Relaxed structures from a DFT study of SiHI2 adsorbed on Si-terminated IrSi(011) (axes b < a < c) precovered with 8.9 Cl per nm²

They can include metastable forms and reference structures, such as a clean host or a free molecule. Learned potentials proposed many of the starting structures, and made any amorphous part.

A slab (Cl14HI2Ir48Si49), relaxed in rev-vdW-DF2 with the first 48 atoms held:
114
Lattice="13.176 0 0 -5.5698 11.9409 0 0 0 25" pbc="T T F"
Si 6.923 2.416 6
Si -0.296 2.818 6
Si 2.237 5.401 6
Si 8.194 5.803 6
Si -2.449 8.386 6
Si 3.507 8.788 6
Si 6.04 11.371 6
Si -1.179 11.774 6
Ir 0.398 0.6 6.788
Ir 4.62 2.107 6.788
Ir 8.888 3.585 6.788
Ir -0.066 5.092 6.788
Ir 4.201 6.571 6.788
Ir 8.423 8.078 6.788
Ir -0.485 9.556 6.788
Ir 3.737 11.063 6.788
Ir 6.696 0.194 7.05
Ir 10.963 1.672 7.05
Ir 2.009 3.179 7.05
Ir 6.277 4.657 7.05
Ir -2.677 6.164 7.05
Ir 1.59 7.643 7.05
Ir 5.812 9.15 7.05
Ir -3.096 10.628 7.05
Si 2.703 0.961 7.837
Si 8.66 1.364 7.837
Si 11.193 3.947 7.837
Si 3.973 4.349 7.837
Si 6.506 6.932 7.837
Si -0.713 7.334 7.837
Si 1.82 9.917 7.837
Si 7.777 10.319 7.837
Si 12.434 0.724 8.916
Si 5.215 1.126 8.916
Si 7.747 3.709 8.916
Si 0.528 4.111 8.916
Si 3.061 6.694 8.916
Si 9.018 7.096 8.916
Si -1.625 9.68 8.916
Si 4.331 10.082 8.916
Ir 10.131 0.415 9.704
Ir 1.222 1.894 9.704
Ir 5.444 3.401 9.704
Ir 9.712 4.879 9.704
Ir 0.758 6.386 9.704
Ir 5.025 7.864 9.704
Ir -3.929 9.371 9.704
Ir 0.339 10.849 9.704
Ir 7.129 5.977 9.936
Ir -1.854 7.467 9.93
Ir 3.317 0.005 9.966
Ir 7.532 1.521 9.98
Ir -1.363 2.989 9.967
Ir 2.421 8.948 10.041
Ir 6.654 10.472 10.001
Ir 2.875 4.542 10.068
Si 4.889 5.66 10.747
Si 3.478 2.3 10.798
Si 9.54 2.658 10.755
Si -1.177 5.283 10.764
Si 7.322 8.258 10.781
Si 0.124 8.615 10.791
Si 2.607 11.265 10.769
Si -4.513 11.612 10.769
Si 0.174 2.119 11.847
Si 6.066 2.524 11.823
Si 8.658 5.108 11.819
Si 3.924 8.067 11.829
Si -3.233 8.533 11.818
Si -0.73 11.102 11.82
Si 5.186 11.437 11.845
Si 1.391 5.562 11.879
Ir 6.372 4.804 12.538
Ir 6.776 0.348 12.632
Ir 11.036 1.778 12.588
Ir -2.591 6.323 12.579
Ir -3.004 10.793 12.622
Ir 2.052 3.322 12.723
Ir 5.868 9.216 12.679
Ir 8.426 2.87 12.807
Ir -0.55 4.376 12.825
Ir 8.024 7.408 12.837
Ir 3.244 10.331 12.846
Ir 7.504 11.783 12.804
Ir 4.16 1.428 12.86
Ir 3.706 5.813 12.877
Ir 1.648 7.788 12.934
Ir -0.924 8.896 12.864
Si 8.996 0.688 13.671
Si 1.898 0.998 13.674
Si 10.421 3.934 13.683
Si -0.431 6.639 13.696
Si 5.845 6.881 13.657
Si 8.128 9.641 13.706
Si 0.983 10.061 13.732
Si 4.265 3.643 13.772
H 1.429 7.78 14.554
Cl 11.862 0.797 14.716
Cl 7.162 3.784 14.674
Cl 9.387 6.616 14.725
Si 3.121 7.048 14.747
Cl 5.542 0.706 14.753
Cl 0.864 3.784 14.797
Cl -2.22 9.824 14.758
I 4.478 9.416 15.06
Cl 1.933 0.9 15.743
Cl 6.095 6.651 15.749
Cl 8.857 0.746 15.752
Cl 4.239 3.589 15.845
Cl 10.487 3.82 15.751
Cl -0.62 6.673 15.765
Cl 7.989 9.67 15.787
Cl 1.012 9.959 15.836
I 2.663 6.65 17.119

A slab (Cl14Ir48Si48), relaxed in rev-vdW-DF2 with the first 48 atoms held:
110
Lattice="13.176 0 0 -5.5698 11.9409 0 0 0 25" pbc="T T F"
Si 6.923 2.416 6
Si -0.296 2.818 6
Si 2.237 5.401 6
Si 8.194 5.803 6
Si -2.449 8.386 6
Si 3.507 8.788 6
Si 6.04 11.371 6
Si -1.179 11.774 6
Ir 0.398 0.6 6.788
Ir 4.62 2.107 6.788
Ir 8.888 3.585 6.788
Ir -0.066 5.092 6.788
Ir 4.201 6.571 6.788
Ir 8.423 8.078 6.788
Ir -0.485 9.556 6.788
Ir 3.737 11.063 6.788
Ir 6.696 0.194 7.05
Ir 10.963 1.672 7.05
Ir 2.009 3.179 7.05
Ir 6.277 4.657 7.05
Ir -2.677 6.164 7.05
Ir 1.59 7.643 7.05
Ir 5.812 9.15 7.05
Ir -3.096 10.628 7.05
Si 2.703 0.961 7.837
Si 8.66 1.364 7.837
Si 11.193 3.947 7.837
Si 3.973 4.349 7.837
Si 6.506 6.932 7.837
Si -0.713 7.334 7.837
Si 1.82 9.917 7.837
Si 7.777 10.319 7.837
Si 12.434 0.724 8.916
Si 5.215 1.126 8.916
Si 7.747 3.709 8.916
Si 0.528 4.111 8.916
Si 3.061 6.694 8.916
Si 9.018 7.096 8.916
Si -1.625 9.68 8.916
Si 4.331 10.082 8.916
Ir 10.131 0.415 9.704
Ir 1.222 1.894 9.704
Ir 5.444 3.401 9.704
Ir 9.712 4.879 9.704
Ir 0.758 6.386 9.704
Ir 5.025 7.864 9.704
Ir -3.929 9.371 9.704
Ir 0.339 10.849 9.704
Ir 2.841 4.483 9.95
Ir 2.435 8.951 9.881
Ir 6.639 10.465 9.881
Ir 3.309 0.001 9.966
Ir 7.539 1.522 9.982
Ir -1.365 2.995 9.998
Ir 7.129 5.969 9.99
Ir -1.846 7.498 9.992
Si 4.848 5.634 10.746
Si 7.304 8.265 10.739
Si 0.158 8.635 10.715
Si 2.623 11.234 10.746
Si 3.522 2.283 10.768
Si 9.532 2.651 10.79
Si -1.185 5.298 10.761
Si -4.565 11.6 10.774
Si 0.141 2.071 11.829
Si 6.107 2.544 11.841
Si 8.648 5.086 11.847
Si -3.317 8.468 11.841
Si -0.748 11.057 11.825
Si 1.413 5.488 11.859
Si 3.932 8.084 11.898
Si 5.204 11.458 11.862
Ir 1.608 7.794 12.45
Ir 5.939 9.255 12.479
Ir 6.771 0.302 12.592
Ir 11.033 1.773 12.626
Ir 2.096 3.272 12.568
Ir -2.589 6.267 12.641
Ir -3.032 10.736 12.579
Ir 6.349 4.802 12.663
Ir 3.687 5.833 12.719
Ir 3.285 10.295 12.748
Ir 4.176 1.387 12.844
Ir -0.525 4.307 12.776
Ir -0.98 8.817 12.794
Ir 8.428 2.86 12.857
Ir 7.949 7.35 12.85
Ir 7.55 11.82 12.867
Si -0.253 6.627 13.624
Si 5.605 7.058 13.62
Si 1.068 9.844 13.636
Si 9.003 0.602 13.669
Si 1.953 0.945 13.702
Si 4.31 3.67 13.652
Si 10.433 3.951 13.7
Si 8.007 9.614 13.722
Cl 5.567 0.618 14.717
Cl 11.863 0.806 14.747
Cl 0.86 3.602 14.682
Cl 9.334 6.635 14.733
Cl -2.21 9.74 14.693
Cl 7.186 3.837 14.758
Cl 8.881 0.594 15.735
Cl 4.114 3.821 15.706
Cl -0.14 6.599 15.685
Cl 5.292 7.262 15.651
Cl 1.282 9.728 15.685
Cl 2.05 0.841 15.767
Cl 10.541 3.863 15.764
Cl 7.912 9.633 15.785
